Simulation summary

Compound & Space group & System & Functional & Remark & Result \\
\hline
TaNbCN & P3m1 & neutral niobium vacancy defect (Vac$_{\mathrm{Nb}}$) (site 3 of 3), 48-atom supercell, referenced to the pure elements & GGA-PBEsol & - & formation enthalpy 4.09 eV \\
Y$_{2}$PdGe(001) surface & P2$_{1}$/m & slab thickness = 14.5 Å & GGA-PBEsol & - & work function 2.59 eV \\
Y2Fe3Si & P63/mmc & (10-10) surface, 4.4 Å film & HSE & doubtful: the result may have an error that comes from the set-up or the analysis & maximum site-projected spin moment 2.782 μ_B \\
Ti4InSiC2 & P-6m2 & point defect B_C, 1-in-8 replacement & GGA-PBEsol & - & substitutional energy 1.23 eV \\
TiNiAl$_{2}$ & P3m1 & - & r²SCAN & - & a-axis lattice constant 2.799 Å; unit-cell edge length c 8.488 Å \\
CsTiTe$_{2}$ & C2/c & - & SCAN+rVV10 & doubtful & hole effective mass m$_{h}$* harmonically averaged over directions 4.158 m_0 \\
AuAg$_{2}$ & I4/mmm & neutral gold vacancy defect (Vac$_{\mathrm{Au}}$), 27-atom simulation cell, Au-rich chemical potentials & r²SCAN & - & formation enthalpy 0.75 eV \\
CaAg$_{4}$P$_{2}$ & Cmmm & substitutional silicon impurity at the phosphorus site (Si$_{\mathrm{P}}$), x_Si = 25% & r²SCAN & - & a-axis lattice constant 4.151 Å; cell length b 15.02 Å; unit-cell edge length c 4.136 Å; average distance from the dopant site to its nearest neighbor 2.242 Å; per-atom volume change ΔV/V$_{0}$ 0.156 % \\